With DFT (r2SCAN), we obtain for tetragonal FeGa2S4 (No. 82) a mean Bader charge (Fe) of 1.09 e, a mean Bader charge (Ga) of 1.31 e and a mean Bader charge (S) of -0.93 e.